compound, symmetry, case, functional, remark, result, observed
tetragonal Pt6AgAu5, "I4mm, no. 107", -, PET-OMat-S (machine-learned potential), -, volume 17 Å³/atom, -
monoclinic ordered TiNiGe0.5Si0.5, "P21/m, no. 11", -, PET-OMat-S (machine-learned potential), -, formation energy -0.7 eV/atom, -
orthorhombic ordered Sc0.8In0.2N, "Immm, no. 71", -, PBE, -, electron effective mass 0.31 m_e, -
RuNiSi2, -, "film with its surfaces parallel to the (110) planes, ca. 8 Å thick, outermost ruthenium exchanged for vanadium", PBEsol, -, work function 4.5 eV, -
antifluorite diberyllium boride, "Fm-3m, no. 225", -, PBEsol, -, formation energy 0.1 eV/atom, "formation enthalpy -16.7 kcal/mol, or -0.241 eV/atom (298 K)"
orthorhombic Zr3Cu2Pd2Si2, "Amm2, no. 38", -, LDA, doubtful: it includes the strain energy of another functional's geometry, formation energy -0.8 eV/atom, -
tetragonal MoFePt2, "P4/mmm, no. 123", -, EAM (force field), -, bulk modulus 201 GPa, -
cubic LiZnN (lithium zinc nitride), "F-43m, no. 216", "(110) slab, thickness t = 8.7 Å", HSE06@PBE, -, electron affinity 3.3 eV, -
monoclinic ordered Hf0.5Zr0.5O2, "P21, no. 4", "(001) slab, thickness t = 10.4 Å", WC, doubtful: it includes the strain energy of another functional's geometry, surface energy 2.4 J/m2, -
Ru2Ir, -, "film with its surfaces parallel to the (0001) planes, ≈13-Å-thick layer, film plane {111} in the underlying cubic frame, outermost Ru exchanged for Ag", PBEsol, -, mean distance to the nearest neighbour 2.661 Å; height between the outermost atoms 11.36 Å; distance from a replaced site to the nearest atom of the rest of the film 2.890 Å, -
orthorhombic Y2HfO5, "Cmcm, no. 63", "(001) slab, thickness t = 10.9 Å", PBEsol, -, electron affinity 1.3 eV, -
trigonal ZnAl2, "P-3m1, no. 164", "point defect Ni_Zn, -3% equibiaxial strain in (0001) ∥ cubic {111}, replacing 1 in every 9", LAK, doubtful, density of states within about 0.4 eV of the Fermi level 0.318 states/eV per atom, -